DFT results

Formula  Case  Method  Remark  Decadic logarithm of the rate coefficient in s⁻¹ for reaction out of the adsorbed state at 250 °C
HfO2(-111) (monoclinic, hydroxylated, terminal OH 2.3/nm², bridging OH 2.3/nm²)  reaction HfCp(NMe2)3 → Hf(C5H5)(NMe2)2* + NMe2* (HfCp(NMe2)3 = (cyclopentadienyl)tris(dimethylamido)hafnium), 1.31 nm² cell, gas at 10 Pa  transition-state theory on rev-vdW-DF2//r2SCAN+rVV10  this method missed its lab check on sticking probabilities; with estimated vibrations  9.5